First-principles data

[scalar-relativistic LDA] an isolated pair of neutral Ru and In atoms, lowest electronic state found, relative to the separate atoms (remark: not checked against measurements): interatomic potential energy U(r) at r = 0.35 Å = 8438.7 eV, interatomic potential energy U(r) at r = 0.4 Å = 5786.3 eV, interatomic potential energy U(r) at r = 0.45 Å = 4146.6 eV, interatomic potential energy U(r) at r = 0.5 Å = 3073.1 eV, interatomic potential energy U(r) at r = 0.6 Å = 1754.5 eV, interatomic potential energy U(r) at r = 0.7 Å = 1005.3 eV